Within ωB97M-V//ωB97X-D3(BJ), the gas-phase formation of In(CH3)2I and SiH2ICH3 from In(CH3)3 and SiH2I2 via ligand exchange is found to have a Eckart tunneling factor at the highest transition state (100 °C) of 1, a Eckart tunneling factor at the highest transition state (200 °C) of 1, a Eckart tunneling factor at the highest transition state (300 °C) of 1 and a Eckart tunneling factor at the highest transition state (400 °C) of 1.
A free-standing 0.67 nm thick (110) film of rhodium (No. 225) (5 atomic layers, with 9.8 O atoms/nm² adsorbed in an ordered layer on the top face) was studied in r2SCAN (remark: this method missed its lab check on elements' work functions; magnetic here, unlike the bulk, perhaps spuriously), where its work function (mean of the top and bottom faces) equals 4.74 eV.
Al on Si's site next to interstitial C in 4H-SiC (P63mc) (4H polytype, charge 0, spin 1/2, on the quasi-cubic site of Si, about Cs symmetry, nucleus: C with 4 Si at 1.86 to 1.90 Å, 3.02 Å from the atom with the most spin, mean of 2 alike) was studied in r2SCAN on HSE06 geometries, where its net spin on the atom (in its Voronoi cell) equals 0.018 electrons.
A Ga atom (neighbours O at 1.82, 1.83, 1.89 and 1.90 Å; nearest metal Ga at 2.81 Å) in melt-quenched amorphous InGaZnO4 (quench rate 270 K/ps) (defect-free, quenched sample 6) was studied in HSE06 ΔSCF on r2SCAN geometries (remark: not checked against measurements; a learned potential made the glass), where its core-level Ga 2p binding-energy shift (relative to its element's mean in the defect-free film) equals -0.02 eV.
A Ta atom (in Cl4Ta; bonded to 4 Cl, and to 2 Si and 2 Ti of the surface) of reacted TaCl5 (split into Cl4Ta (on Si and Ti) and Cl (on Ti)) on bare C54-phase TiSi2(001) (coverage 0.64 per nm²) was studied in RPBE ΔSCF on r2SCAN+rVV10 geometries (remark: not checked against measurements; the thin slab distorts; the surface is metastable, as it has a lower form; other products may be lower; less sure for a transition metal in a compound), where its core-level Ta 4f7/2 binding-energy shift (relative to Ta bonded to 5 Cl in gaseous TaCl5, after adding the adsorbate-free surface's work function) equals -6.23 eV.
A recoiling O atom in magnesium oxide (No. 225) (bonded to 6 Mg, 184-atom cell at 0 K, kicked about 3° off [100], 3° from pointing at a bonded neighbour, on a line that passes 0.1 Å from the Mg atom 2.1 Å ahead, one trajectory after a recoil of 106 eV) was studied in r2SCAN molecular dynamics, where its potential energy over the perfect crystal's (at 312.77 fs) equals 25.09 eV.
Within rev-vdW-DF2, gaseous La(C11H17)3 (C11H17 has SMILES CCc1c(C)c(C)[c-](C)c1C) (from the crystal with space group P-1, 2 formula units per primitive cell) is found to have a dipole moment of 0.15 D and a mean La-C bond length of 2.919 Å.
the monoanion [La(OH)4(H2O)2]⁻ in water solution (octahedral, singlet) was studied in B3LYP-D4/C-PCM with 12 explicit outer waters, where its mean bond length from La to hydroxide equals 2.468 Å, its mean bond length from La to water equals 2.700 Å, its number of hydrogen bonds donated to the outer waters equals 8 and its number of hydrogen bonds accepted from the outer waters equals 8.